Er2Ru3Ge5 (Ibam)
functional: r2SCAN
shortest Ru–Ge distance: 2.39 angstrom
shortest Er–Ge distance: 2.97 angstrom

Li$_{2}$W(PO$_{4}$)$_{2}$ (P2$_{1}$/c, monoclinic)
functional: r2SCAN+U
shortest P–O distance: 1.49 angstrom
shortest Li–O distance: 1.82 angstrom
shortest W–O distance: 2.03 angstrom

In$_{2}$I$_{2}$Br (P1, triclinic)
functional: r2SCAN+rVV10
shortest In–Br distance: 2.56 angstrom
shortest In–I distance: 2.73 angstrom

Ba$_{8}$In$_{2}$Sn (C2/m, monoclinic)
functional: r2SCAN
shortest Ba–In distance: 3.53 angstrom
shortest Ba–Sn distance: 3.60 angstrom

TiW$_{3}$N$_{4}$ (Pm-3m, cubic)
functional: r2SCAN
shortest Ti–N distance: 2.15 angstrom
shortest W–N distance: 2.15 angstrom

Ba$_{2}$Au$_{17}$ (R-3m, rhombohedral)
functional: r2SCAN
distance between nearest gold atoms: 2.79 angstrom
shortest Ba–Au distance: 3.38 angstrom

SrCa4Al5Sn (P-6m2)
functional: r2SCAN
distance between nearest aluminum atoms: 2.68 angstrom
shortest Sr–Al distance: 3.17 angstrom
shortest Sr–Sn distance: 3.24 angstrom
shortest Ca–Al distance: 3.25 angstrom

CsRbHg$_{2}$F$_{8}$ (I-4, tetragonal)
functional: r2SCAN
shortest Hg–F distance: 2.05 angstrom
shortest Rb–F distance: 2.85 angstrom
shortest Cs–F distance: 2.99 angstrom

BaW16O42(P2O7)2 (C2/m)
functional: r2SCAN+U
shortest P–O distance: 1.49 angstrom
shortest W–O distance: 1.77 angstrom
shortest Ba–O distance: 2.74 angstrom

C$_{17}$H$_{15}$N$_{5}$O$_{2}$ (P1, triclinic)
functional: r2SCAN+rVV10
shortest H–N distance: 1.01 angstrom
shortest C–H distance: 1.08 angstrom
shortest O–N distance: 1.26 angstrom
shortest C–N distance: 1.30 angstrom
shortest C–O distance: 1.34 angstrom
distance between nearest carbon atoms: 1.38 angstrom

Br6CdRbSb (#149)
functional: r2SCAN+rVV10
shortest Cd–Br distance: 2.78 angstrom
shortest Sb–Br distance: 2.82 angstrom
shortest Rb–Br distance: 3.36 angstrom

Y$_{8}$AgGe$_{5}$ (I-4, tetragonal)
functional: r2SCAN
shortest Y–Ge distance: 2.88 angstrom
shortest Y–Ag distance: 2.94 angstrom

Ba$_{5}$Sb$_{2}$O$_{9}$(O$_{2}$) (C2/c, monoclinic)
functional: r2SCAN
distance between nearest oxygen atoms: 1.49 angstrom
shortest Sb–O distance: 1.93 angstrom
shortest Ba–O distance: 2.55 angstrom

BaSr$_{2}$Ga (I4/mmm, tetragonal)
functional: r2SCAN
shortest Sr–Ga distance: 3.41 angstrom
shortest Ba–Ga distance: 3.45 angstrom
distance between nearest strontium atoms: 4.09 angstrom

BaSrPd (Imma, orthorhombic)
functional: r2SCAN
shortest Sr–Pd distance: 3.05 angstrom
shortest Ba–Pd distance: 3.14 angstrom

CaRh3Ge2 (P6/mmm)
functional: r2SCAN
shortest Rh–Ge distance: 2.47 angstrom
shortest Ca–Ge distance: 3.25 angstrom